a-SiO$_2$ with 4.1 F atoms/nm², etch step (*O)SiF3 + HF(g) → *OH + SiF4(g) (HF breaking the last Si-O back bond; once the site has reacted with 2 HF), Si site, reactant r(Si-F) = 1.56, 1.57, 1.57 Å and r(Si-O) = 1.60 Å, rupture of the 1.60 Å bond, A$_{cell}$ = 1.45 nm²; r2SCAN+rVV10 (remark: one patch of a glass that a learned potential made; one site of one small amorphous model; the surface is metastable, as it has a lower form; charges from the smooth valence density); partial charge (Bader) on the reacting oxygen at the transition state -1.56 e; partial charge (Bader) on the reacting silicon at the transition state 3.29 e; partial charge (Bader) on the reacting fluorine at the transition state -0.79 e; partial charge (Bader) on the reacting hydrogen at the transition state 0.71 e